Computed values

Formula & Symmetry & Case & Functional & Result \\
\hline
TiPdZn2 & F-43m & - & DFT (r2SCAN) & lattice parameter along the a axis 6.143 Å \\
monoclinic AlCCo2Fe & P2/m & Mn incorporated on the Fe sublattice, 1-in-6 replacement & PBEsol+DMFT & maximum long-time d-shell magnetic moment in the paramagnetic phase 1.384 μ_B; largest instantaneous d-electron local moment 2.270 μ_B \\